DFT results

| formula | space group | case | theory | remark | result |
|---|---|---|---|---|---|
| RbKCa2P2 | P4mm, no. 99 | - | GGA-PBEsol | - | elastic Debye temperature θ_D 231.9 K |
| BeCdO2 | I-42d, no. 122 | at a pressure of 12 GPa | DD-r2SCANH | - | calculated bandgap 4.07 eV |
| AgZnGaS3 | Cm, no. 8 | - | PET-OMAD-S (machine-learned potential) | - | G_VRH 25.25 GPa; modulus of elasticity (Hill average) 67.67 GPa; Voigt-Reuss-Hill Poisson ratio ν_VRH 0.340; v_L (polycrystal) 4.754 km s⁻¹; shear sound speed (polycrystalline) 2.342 km s⁻¹; elastic Debye temperature θ_D 286.6 K |
| SnHf4O9 | C2, no. 5 | - | MACE-MPA-0 (machine-learned potential) | without LO-TO splitting | ω_max(Γ) 787 cm⁻¹ |
| Zr2AuZn | P4/mmm, no. 123 | - | AM05 | - | volume per atom 18.4 Å³/atom |
| TiIrCoGe | I-4m2, no. 119 | under uniaxial strain of +2% in the [001] direction, other dimensions fixed | HSE | - | calculated bandgap 0.00 eV |
| SrGa2Si2 | P-3m1, no. 164 | - | GGA-PBEsol | - | formation enthalpy -0.25 eV/atom |
| NaRhTe2 | R-3m | - | r2SCAN+D3(BJ)-ATM | without LO-TO splitting | ω_max(Γ) 201 cm⁻¹ |
| Ga3AlP2Sb2 | Amm2, no. 38 | - | PET-OMat-S (machine-learned potential) | - | G_VRH 35.54 GPa; modulus of elasticity (Hill average) 88.38 GPa; Voigt-Reuss-Hill Poisson ratio ν_VRH 0.243; calculated Vickers hardness (empirical relation) 5.367 GPa; v_L (polycrystal) 4.849 km s⁻¹; shear sound speed (polycrystalline) 2.824 km s⁻¹ |
| Rh2CuV | Fm-3m, no. 225 | - | GGA-PBEsol | without LO-TO splitting | ω_max(Γ) 237 cm⁻¹ |
| InAl3PSb3 | R3m, no. 160 | [11-20] axis strained uniaxially by -3% | PET-OMAD-S+D3(BJ) (machine-learned potential) | - | volume per atom 26.8 Å³/atom |
| LaCuSn | P6_3mc, no. 186 | - | r²SCAN | - | Voigt-Reuss-Hill Poisson ratio ν_VRH 0.246; v_L (polycrystal) 4.263 km s⁻¹; shear sound speed (polycrystalline) 2.475 km s⁻¹; elastic Debye temperature θ_D 279.1 K |
| Ce6IrO12 | R-3 | - | r²SCAN | - | formation enthalpy -3.31 eV/atom |
| MoRh2 | Cmcm, no. 63 | - | HSE | - | volume per atom 13.9 Å³/atom |
| mercuric peroxide | Pa-3, no. 205 | - | BEEF-vdW | - | electronic DOS in a window of about ±0.4 eV centered on the Fermi energy 0.357 states/eV per atom |
| BaAu | P63/mmc | - | r2SCAN+SOC | - | formation enthalpy -0.68 eV/atom |
| ScNb2B4 | Immm | - | r²SCAN | - | volume per atom 10.7 Å³/atom |
| YCuSn | P6_3mc, no. 186 | - | GGA-PBEsol | without LO-TO splitting | ω_max(Γ) 196 cm⁻¹ |
| CrRh3 | Pm-3m, no. 221 | - | r²SCAN | - | volume per atom 13.6 Å³/atom |
| ZnIn2SnN4 | Pmm2, no. 25 | - | GGA-PBEsol | - | formation enthalpy 0.03 eV/atom |
| Cu2Ge2STe3 | R3m, no. 160 | - | N12 | - | formation enthalpy 0.02 eV/atom |
| Mg2CuGaSe4 | I-42m | - | DSH | - | calculated bandgap 2.84 eV |
| NiPt2Au9 | C2/m, no. 12 | +3% equibiaxial strain in (001), other strain components zero | GGA-PBEsol | - | electronic DOS in a window of about ±0.4 eV centered on the Fermi energy 0.598 states/eV per atom; energy difference ΔE with respect to the unstrained lattice 33.75 meV per atom; ⟨σ_∥⟩ (tension positive) 10.12 GPa |
| V6Mo3MnCr2 | Cmmm, no. 65 | - | LDA (VWN) | - | electronic DOS in a window of about ±0.4 eV centered on the Fermi energy 0.759 states/eV per atom |
| Zr2CSi | Pmn21 | - | HSE | - | calculated bandgap 0.00 eV |
| La2RhGe | Amm2, no. 38 | - | GGA-PBEsol | without LO-TO splitting | ω_max(Γ) 175 cm⁻¹ |
| V5FeRu2 | Cmmm, no. 65 | - | r²SCAN | - | formation enthalpy -0.23 eV/atom |
| CsAuMgTe2 | Cmme, no. 67 | +3% equibiaxial strain in (010), other strain components zero | EV93 | - | calculated E_g (direct) 2.942 eV |
| Mg5Zr3 | I4/mmm, no. 139 | - | r²SCAN | - | volume per atom 22.1 Å³/atom |
| RbK2NaI4 | P2/m, no. 10 | - | r²SCAN | - | average electron effective mass 0.34 mₑ |
| Li2TlGaTe4 | I-4, no. 82 | - | PET-OMAD-S+D3(BJ) (machine-learned potential) | without LO-TO splitting | ω_max(Γ) 394 cm⁻¹ |
| cubic manganese hexafluorozirconate | Fm-3m, no. 225 | biaxially strained by -1% in the (001) plane | PBE0 | - | lowest optical-branch frequency at the BZ center (negative for an imaginary mode) -45.63 cm⁻¹ |